Calculated properties

Task: estimate the DFT-r2SCAN result for O(i) migration in niobium diboride [P6/mmm, No. 191] (highest-energy transition state of (001) in-plane migration, O neighboring 1 B) (remark: the real crystal is probably full of vacancies, unlike this ideal one).
Answer: lower local-mode energy ħω_⊥ of oxygen transverse to the path (frozen host) 80 meV and higher vibrational energy ħω of O perpendicular to the migration path (host atoms fixed) 99 meV

Q: What does DFT-r2SCAN give for O(i) migration in ditantalum carbide [P-3m1, No. 164] (O adjacent to 3 Ta and 1 C at the highest saddle for diffusion parallel to the (001) plane)?
A: The lower local-mode energy ħω_⊥ of oxygen transverse to the path (frozen host) is 81 meV and the higher vibrational energy ħω of O perpendicular to the migration path (host atoms fixed) is 89 meV.